Computed values

Formula; Symmetry; Functional; Result
hexagonal CdWCl6; P-6m2; r2SCAN+D4; "volumetric mass density 3.06 g/cc; ΔE vs. competing phases 182 meV per atom"
tetragonal CaNiGeH; P4/nmm; linear response in PBEsol; electron-phonon coupling constant λ 0.36